According to r²SCAN+rVV10 on rev-vdW-DF2 geometries, an ordered monolayer of the phosphonic acid C6H6F9O3P (R-PO(OH)2 → RPO3H* + ½ H2, R = 1H,1H,2H,2H-perfluorohexyl) on bare Rh(111) surface (3.22 molecules per nm², 2 per cell) (remark: not checked against measurements) has a monolayer formation energy per molecule from the uncoated substrate and the vapor (negative values favorable) of -2.22 eV and a substrate workfunction (WF) before SAM deposition of 5.25 eV.

According to rev-vdW-DF2, an ordered monolayer of the alkyne C20H38 (R-C≡CH → RCC* + ½ H2, R = octadecyl) on bare Al(111) (4.84 molecules per nm², 1 per cell) (remark: not checked against measurements; a thicker slab binds a little more weakly) has a monolayer formation energy per molecule from the uncoated substrate and the vapor (negative values favorable) of -1.92 eV and a grafting energy per unit area from the vapour onto the ungrafted surface (negative = favourable) of -9.3 eV/nm².

At the r²SCAN+rVV10 on rev-vdW-DF2 geometries level, an ordered monolayer of the carboxylic acid C7H6O2 (R-COOH → RCOO* + ½ H2, R = phenyl) on bare Au(111) surface (4.58 molecules per nm², 2 per cell) (remark: not checked against measurements; without the herringbone reconstruction) shows a monolayer formation energy per molecule from the uncoated substrate and the vapor (negative values favorable) of -0.22 eV and a substrate workfunction (WF) before SAM deposition of 5.29 eV.

At the BEEF-vdW on rev-vdW-DF2 geometries level, an ordered monolayer of the sulfonic acid C10H5F17O3S (R-SO3H → RSO3* + H*, R = 1H,1H,2H,2H-perfluorodecyl, H* on a surface anion) on bare monoclinic ZrO2(-111) (3.38 molecules per nm², 3 per cell) (remark: not checked against measurements) shows a monolayer formation energy per molecule from the uncoated substrate and the vapor (negative values favorable) of -3.05 eV.

At the optB88-vdW on rev-vdW-DF2 geometries level, an ordered monolayer of the thiol C11H24OS (R-SH → RS* + ½ H2, R = 11-hydroxyundecyl) on unfunctionalized RuAl(110) (3.19 molecules per nm², 2 per cell) (remark: not checked against measurements; r2SCAN+rVV10's magnetism here may be an artefact) shows a monolayer formation energy per molecule from the uncoated substrate and the vapor (negative values favorable) of -3.32 eV.

According to rev-vdW-DF2, an ordered monolayer of the amine C10H6F17N (R-NH2 → RNH2*, R = 1H,1H,2H,2H-perfluorodecyl) on bare Cu(100) surface (2.63 molecules per nm², 1 per cell) (remark: not checked against measurements) has a monolayer formation energy per molecule from the uncoated substrate and the vapor (negative values favorable) of -1.48 eV, a grafting energy per unit area from the vapour onto the ungrafted surface (negative = favourable) of -3.9 eV/nm² and a substrate workfunction (WF) before SAM deposition of 4.81 eV.